{"formula": "Zr4IrGa", "sg": "P4/mcc", "xc": "r2SCAN meta-GGA", "net magnetic moment [μB per atom]": 0.00}
{"formula": "Mn5O8", "sg": "C2/m", "xc": "r2SCAN+U", "electrons per atom (filled shells, Mn 3d)": 4.9, "band centre from the valence band top (filled shells, Mn 3d) [eV]": -3.91, "electrons per atom (filled shells, O 2p)": 5.0, "band centre from the valence band top (filled shells, O 2p) [eV]": -3.82}
{"formula": "K2CdCl4", "sg": "Pbam", "xc": "r2SCAN+rVV10", "formation energy [eV per atom]": -1.94}
{"formula": "CrPd6Au", "sg": "P4/mmm", "xc": "r2SCAN meta-GGA", "formation energy [eV per atom]": -0.12}
{"formula": "cobalt pyrophosphate (Co2P2O7)", "sg": "P-1", "xc": "r2SCAN+U", "elastic constant (C11) [GPa]": 206, "elastic constant (C12) [GPa]": 112, "elastic constant (C13) [GPa]": 106, "elastic constant (C22) [GPa]": 203, "elastic constant (C23) [GPa]": 128, "elastic constant (C33) [GPa]": 197}
{"formula": "K2MnI2Cl2", "sg": "C2/m", "xc": "r2SCAN+U+rVV10", "electron density of states mass [m_e]": 4.2, "effective density of conduction states at 300 K [per cm³]": 2.2e+20, "distance to the next conduction band of its spin [eV]": 0.18, "hole mass [m_e]": 3.0, "hole density of states mass [m_e]": 6.2, "effective density of valence states at 300 K [per cm³]": 3.9e+20}
{"formula": "MgZrIn6", "sg": "P4/mmm", "xc": "r2SCAN meta-GGA", "plasma frequency [eV]": 5.03, "rms Fermi velocity [×10⁵ m/s]": 7.09, "resistivity times mean free path [×10⁻¹⁶ Ω m²]": 15.0, "lowest plasma frequency [eV]": 4.89, "highest plasma frequency [eV]": 5.28, "resistivity times mean free path along best axis [×10⁻¹⁶ Ω m²]": 14.1}
{"formula": "EuCu(CO3)2", "sg": "C2/c", "xc": "r2SCAN+U", "electrons per atom (filled shells, C 2p)": 1.4, "band centre from the Fermi level (filled shells, C 2p) [eV]": -7.79, "electrons per atom (filled shells, O 2p)": 4.7, "band centre from the Fermi level (filled shells, O 2p) [eV]": -4.99}
{"formula": "KAm(NH2)4", "sg": "C2/c", "xc": "HSE06 hybrid DFT", "calculated least direct gap [eV]": 2.78}
{"formula": "LiSrN", "sg": "Pnma", "xc": "r2SCAN shifted to the HSE06 gap", "refractive index at 589 nm (along a)": 2.62, "refractive index at 589 nm (along b)": 2.75, "refractive index at 589 nm (along c)": 2.64}
{"formula": "Tl2Mg3Br8", "sg": "C2/m", "xc": "r2SCAN shifted to the HSE06 gap with spin–orbit coupling", "refractive index at 589 nm (along b)": 1.94, "refractive index at 589 nm (along c)": 1.94, "refractive index at 589 nm (perpendicular to the bc plane)": 2.03}
{"formula": "Ba3RuN3", "sg": "Cmcm", "xc": "r2SCAN meta-GGA", "plasma frequency [eV]": 0.49, "rms Fermi velocity [×10⁵ m/s]": 1.24, "resistivity times mean free path [×10⁻¹⁶ Ω m²]": 295, "lowest plasma frequency [eV]": 0.42, "highest plasma frequency [eV]": 0.56, "resistivity times mean free path along best axis [×10⁻¹⁶ Ω m²]": 240}